Cu1 Mg1 P1 [P63mc] by r2SCAN (remark: without LO-TO splitting) -> top zone-centre optical mode 323 cm^-1
Pd1 Sb1 Sr1 [P-6m2], +3% axial strain along [1-100] at fixed cross-section by rev-vdW-DF2 (remark: without LO-TO splitting) -> top zone-centre optical mode 171 cm^-1